Crystal & System & Functional & Remark & Length of the new Si-O bond in the product [angstrom] & Length of the new H-O bond in the product [angstrom] \\
\hline
non-crystalline SiO2 with 4.1 surface OH groups per square nanometer & reaction O-H* + SiMe3Cl → O-SiMe3* + HCl (SiMe3Cl = chlorotrimethylsilane), surface cell area 1.45 nm² & r2SCAN+rVV10 & one patch of a glass that a learned potential made; the slab has a lower form & 1.69 & 0.98 \\